First-principles data

Within r2SCAN, TaRhGa2 (P4/mmm) is found to have a colour CIELAB (L*) of 79, a colour CIELAB (a*) of -3, a colour CIELAB (b*) of 7 and a colour CIELAB (C*) of 8.

Within r2SCAN+rVV10, Y2Se (P-3m1) is found to have a colour CIELAB (L*) of 67, a colour CIELAB (a*) of -3, a colour CIELAB (b*) of 0.00 and a colour CIELAB (C*) of 3.

Pt6AuGa (P4/mmm) was studied in r2SCAN, where its colour CIELAB (L*) equals 84, its colour CIELAB (a*) equals -2, its colour CIELAB (b*) equals 5 and its colour CIELAB (C*) equals 5.

Within r2SCAN, tetragonal Ca2LaSnO (P4/mmm) is found to have a colour CIELAB (L*) of 68, a colour CIELAB (a*) of -2, a colour CIELAB (b*) of -4 and a colour CIELAB (C*) of 4.

Within r2SCAN, U2Co2Al (P4/mbm) is found to have a colour CIELAB (L*) of 82, a colour CIELAB (a*) of -1, a colour CIELAB (b*) of 5 and a colour CIELAB (C*) of 5.

monoclinic Y3CuGe3 (C2/m) was studied in r2SCAN, where its colour CIELAB (L*) equals 74, its colour CIELAB (a*) equals -1, its colour CIELAB (b*) equals 1 and its colour CIELAB (C*) equals 2.

Within r2SCAN, tetragonal La2HfRh4As3 (P-4m2) is found to have a colour CIELAB (L*) of 73, a colour CIELAB (a*) of 4, a colour CIELAB (b*) of -2 and a colour CIELAB (C*) of 5.

Within r2SCAN, orthorhombic YAgInSn (Pmmm) is found to have a colour CIELAB (L*) of 85, a colour CIELAB (a*) of -1, a colour CIELAB (b*) of 4 and a colour CIELAB (C*) of 4.

orthorhombic MgPd4Pt (Cmmm) was studied in r2SCAN, where its colour CIELAB (L*) equals 85, its colour CIELAB (a*) equals 1, its colour CIELAB (b*) equals 3 and its colour CIELAB (C*) equals 3.

Within r2SCAN, tetragonal LaYPd6 (P4/mmm) is found to have a colour CIELAB (L*) of 76, a colour CIELAB (a*) of 0.00, a colour CIELAB (b*) of -4 and a colour CIELAB (C*) of 4.

Within r2SCAN, tetragonal AgZn8 (I4/mmm) is found to have a colour CIELAB (L*) of 95, a colour CIELAB (a*) of -2, a colour CIELAB (b*) of 6 and a colour CIELAB (C*) of 6.

monoclinic SrSb2 (P21/m) was studied in r2SCAN+rVV10, where its colour CIELAB (L*) equals 74, its colour CIELAB (a*) equals 0.00, its colour CIELAB (b*) equals -4 and its colour CIELAB (C*) equals 4.

orthorhombic YPdZn (Pnma) was studied in r2SCAN, where its colour CIELAB (L*) equals 79, its colour CIELAB (a*) equals 1, its colour CIELAB (b*) equals 7 and its colour CIELAB (C*) equals 7.

hexagonal La2Ga3Si (P-6m2) was studied in r2SCAN, where its colour CIELAB (L*) equals 76, its colour CIELAB (a*) equals 1, its colour CIELAB (b*) equals 2 and its colour CIELAB (C*) equals 2.

Within r2SCAN, orthorhombic TiAsS (Immm) is found to have a colour CIELAB (L*) of 77, a colour CIELAB (a*) of 2, a colour CIELAB (b*) of -2 and a colour CIELAB (C*) of 3.

Within r2SCAN, hexagonal Y3Pd2AuIn3 (P-62m) is found to have a colour CIELAB (L*) of 79, a colour CIELAB (a*) of -3, a colour CIELAB (b*) of 6 and a colour CIELAB (C*) of 7.